DFT results

Ba2SnTe3 in P-3m1; PET-OMat-S (machine-learned potential); average volume per atom 40.7 Å³/atom
ScIn2N3 in Imm2; PBEsol; average volume per atom 15.0 Å³/atom